First-principles data

Crystal	Space group	Case	Method	Remark	Result
Al adatom adsorbed above the outer S atomic plane of free-standing monolayer Janus 2H-WSSe	-	-	HSE06	a shallow level, mostly set by the cell's size; depends on the cell's size; such values missed their lab check	(+/0) donor level above the valence band 1.73 eV; (+/0) donor level below the conduction band 0.50 eV; (+1/0) charge transition level relative to the vacuum level -4.08 eV
zinc-blende InAs	-	substitutional Cd impurity at the In site, charge -1	HSE06	-	Cd-As bond length (4 nearest As atoms) 2.64 angstrom; radial force constant kr between Cd and each of its 4 nearest As neighbours 4.2 eV/Å²
reaction Ir(CH2CHCHCH2)(Cp)* → Ir(CH2CHCCH2)(Cp)* + H* on Ir(211) precovered with 7.7 O per nm²	-	1.82 nm² cell	optB88-vdW//rev-vdW-DF2	the same calculation in rev-vdW-DF2 missed its lab check on clean surfaces' barriers; the barrier may be too high, as the path starts above the reactants' lowest state	activation energy from the adsorbed reactant 1.47 eV; ETS relative to the gas-phase reactant -0.89 eV
wurtzite ZnO	P6_3mc, #186	substitutional Cu impurity at the Zn site paired with a substitutional Si impurity at the Zn site, charge +1, C1 symmetry	PBEsol at r2SCAN's lattice	-	average Si–O bond length over 4 bonds to the defect Si 1.671 angstrom
α-cristobalite SiO2(101) at a hydroxyl coverage of 4.9 nm⁻² (one OH per silanol Si)	-	reaction Al-O-H* + SiMe3(NMe2) → Al-O-SiMe3* + HNMe2 (next cycle's ligand exchange; following O-H* + AlMe3 → O-AlMe2* + CH4 and then O-AlMe2* + H2O → O-AlMe(OH)* + CH4 and then O-AlMe(OH)* + H2O → O-Al(OH)2* + CH4; the grafted Al is bonded to one O and one OH of the surface), 1.63 nm² cell	r2SCAN+rVV10	the saddle covers only a later part of the step; the starting surface has a lower form	outward dipole moment of the cell at the transition state relative to the unreacted surface -0.49 e Å
bare Ru(0001)	-	band of the symmetric N-C stretch of CH3 bonded to N (one mode per cell) at the reacting site before the step NMe2* → NMe* + CH3* (earlier: NMe2 is adsorbed alone), 1.0 nm² cell	r2SCAN+rVV10	such values missed their lab check in r2SCAN+rVV10	harm. freq. 924 1/cm; harmonic frequency with H replaced by D 804 1/cm
RuAl	Pm-3m, #221	N-N pair (interstitial N), CsCl type structure, 108-site supercell, 3.65 Å apart, sharing 1 host neighbour, each N beside 2 Al and 4 Ru	r²SCAN	not checked against measurements	binding energy (positive for attraction) -0.100 eV
GaAs (111)A (clean, 2x2 reconstruction)	-	reaction CCl4(g) → CCl3* + Cl* (dissociative adsorption; CCl3 goes to the As atom and Cl to the Ga atom) at two bonded surface atoms (bare Ga and bare As), 1.66 nm² cell	transition-state theory on rev-vdW-DF2//r2SCAN+rVV10	r2SCAN+rVV10 missed its lab check on barriers	log10(rate/s⁻¹) per free site from the gas at 1 Torr, 400 °C 2.2; log10(rate/s⁻¹) per free site from the gas at 1 Torr, 550 °C 2.3; log10(rate/s⁻¹) per free site from the gas at 1 Torr, 700 °C 2.4; log10 of the rate constant in s⁻¹ from the adsorbed state at 400 °C 10.5; log10 of the rate constant in s⁻¹ from the adsorbed state at 550 °C 10.9; log10 of the rate constant in s⁻¹ from the adsorbed state at 700 °C 11.2
3C-SiC (F-43m) with Be on 3.12% of the Si sites (1.5×10²¹ cm⁻³)	-	periodic array of neutral dopants, at the undoped r2SCAN lattice, site symmetry 3m, no spin-orbit coupling	r²SCAN	not checked against measurements; another form is close in energy, and other methods may prefer it; its carriers are neither clearly free nor bound	vVB/vVB,0 after unfolding, at the one-hole-per-dopant energy 0.95; unfolded valence-band spectral weight retained at the filling level for one hole per dopant atom 80 %; Be site projection of the valence band at the Fermi level of one hole per dopant 4.5 %; undoped-host share of the valence band on the replaced atom at the Fermi level for one hole per dopant 0.8 %
(001)-oriented Si with an otherwise H-saturated 2×1 surface reconstruction	-	reaction Br* + H* → HBr(g) (recombinative desorption) at facing atoms of two dimer rows (Si-Br and Ge-H), 2.36 nm² cell	r2SCAN+rVV10	-	ZPE change from reactants to separated products -0.07 eV
O-vacancy defect close to the HfO2-on-GaAs(001) interface (GaAs termination: Ga)	-	0.4 Å into the amorphous HfO2 from interface 2, the lower cation-terminated (001) face of GaAs against HfO2, at a site bonded to 2 Ga + 1 Hf, Fermi level at the VBM of GaAs, against O2 molecules	r²SCAN	one site in one model; a lower structure may be missing; not checked against measurements	formation energy for a defect charge of +2 4.53 eV
H-occupied O vacancy in amorphous In-Al oxide with In:Al = 2:1	-	mean over sites	r²SCAN	a learned potential made the glass; not checked against measurements; in r2SCAN it would probably ionise first at some sites	lowest elementary-step migration energy of metal-bound H to another metal, charge +1 1.24 eV